Crystal  Space group  System  Theory  Remark  Result
zinc blende AlN co-doped with 12.5% In and 12.5% Y on the cation sites  -  zero pressure, one Al<sub>36</sub>In<sub>6</sub>Y<sub>6</sub>N<sub>48</sub> SQS  r2SCAN+rVV10  not checked against measurements  energy relative to the wurtzite-type (B4) structure 58.3 meV per formula unit
second activated complex formed as HF splits the molybdenum–oxygen bond of MoO<sub>2</sub>(OH)-OMoO<sub>2</sub>OH (a cluster mimicking MoO<sub>3</sub>) in aqueous solution  -  6 further explicit waters, etchant at 1 mol/L, a path on which the metal first binds the new group; at this point: H transfer  B3LYP-D4/C-PCM  -  distance between the central Mo and the leaving O 2.428 Å; absolute value of the imaginary frequency 169 cm^-1
the reaction CF2C(O)CC(CF3)O* → CF3C(O)CC(CF)O* + F* on Al/Cu-terminated θ-CuAl2(101)  -  -  RPBE//rev-vdW-DF2  not checked against measurements  reaction energy relative to isolated adsorbed species, without coadsorbate interactions -1.21 eV
ordered Hf<sub>0.5</sub>Zr<sub>0.5</sub>O<sub>2</sub>  P-1, No. 2  interstitial W atom, ordered phase of the alloy  r2SCAN meta-GGA  -  tungsten Bader net charge at a total defect charge of -2 0.55 e